{"formula": "VP4", "sg": "C2/c", "case": "(010) surface, ending in 2 P over 2 P and V, from the bulk band edges", "xc": "r2SCAN", "electron affinity [eV]": 4.58}
{"formula": "(110) Al₂SnTe surface", "sg": "I-42d", "case": "terminated by Al₂SnTe over Al₂SnTe, from the bulk band edges", "xc": "r2SCAN+rVV10", "electron affinity [eV]": 3.56}
{"formula": "(001) CaP₄ surface", "sg": "P2₁/c", "case": "terminated by a half layer of P over P and P, from the bulk band edges", "xc": "HSE06", "electron affinity [eV]": 4.42}
{"formula": "CaYCuS3", "sg": "Cmcm", "case": "(001) surface, ending in half a plane of CaCuS over S, from the bulk band edges", "xc": "HSE06", "electron affinity [eV]": 3.33}
{"formula": "(10-1) Ba₂LaInSe₄ surface", "sg": "P2/m", "case": "terminated by a half layer of BaIn over Se, from the bulk band edges", "xc": "r2SCAN+rVV10", "electron affinity [eV]": 3.24}
{"formula": "(001) Cu₂ZnSiSe₂S₂ surface", "sg": "C2", "case": "terminated by a half layer of Zn over Se, from the bulk band edges", "xc": "r2SCAN", "electron affinity [eV]": 3.89}
{"formula": "zinc hexafluoroantimonate (ZnSb₂F₁₂)", "sg": "P-1", "case": "(001)-oriented surface, terminated by F over F, F and Sb, from the bulk band edges", "xc": "HSE06", "electron affinity [eV]": 5.85}
{"formula": "(101) anti-K2NiF4-type Ca₄As₂O surface", "case": "terminated by a half layer of CaO over Ca, from the bulk band edges", "xc": "HSE06", "electron affinity [eV]": 1.04}
{"formula": "bismuth nickelate (BiNiO₃)", "sg": "P2₁/m", "case": "(110)-oriented surface, terminated by O over O and 2 Ni, from the bulk band edges", "xc": "r2SCAN+U", "electron affinity [eV]": 6.11}
{"formula": "Mg2HgCdS4", "sg": "I-42m", "case": "(110) surface, ending in Mg2S2 over HgCdS2, from the bulk band edges", "xc": "r2SCAN", "electron affinity [eV]": 4.15}
{"formula": "BiCuO3", "sg": "Pnma", "case": "(001) surface, ending in Bi (out of Bi2Cu2) over 2 O, O, BiCu2 (out of Bi2Cu2) and O, from the bulk band edges", "xc": "r2SCAN", "electron affinity [eV]": 3.03}
{"formula": "MgNiO2", "sg": "I41/amd", "case": "(001) surface, ending in MgNiO2 over MgNiO2, from the bulk band edges", "xc": "HSE06", "electron affinity [eV]": 0.68}